{"compound": "amorphous SiO2 surface with an OH density of 4.1 nm⁻²", "system": "reaction O-H* + Ru(acac)3 → O-Ru(acac)2* + Hacac (Ru(acac)3 = tris(acetylacetonato)ruthenium) at a full inhibitor layer of bis(dimethylamino)dimethylsilane (bound by SiMe2(NMe2)2 + H* → SiC4H12N* + C2H7N; 2.1 per nm²), less one molecule per cell,, lateral cell area 1.45 nm², under 10 Pa of gas", "method": "transition-state theory on r2SCAN+rVV10", "remark": "not checked against measurements; one patch of a glass that a learned potential made; the reference layer relaxed to a lower form; the slab has a lower form; with estimated vibrations", "log10 of net reaction events per site per second at 150 °C, disregarding competing reactions": -8.6, "log10 of net reaction events per site per second at 250 °C, disregarding competing reactions": -7.2, "log10 of net reaction events per site per second at 350 °C, disregarding competing reactions": -6.5}
{"compound": "gaseous MoHCl4⁻", "system": "triplet, anion of: tetrachlorohydridomolybdenum", "method": "B2GP-PLYP-D3(BJ)//ωB97X-D3(BJ)", "remark": "the singlet is spin-contaminated, so the true gap is probably about twice this", "singlet–triplet splitting ΔE_ST (singlet minus triplet, no ZPE) [eV]": 0.37}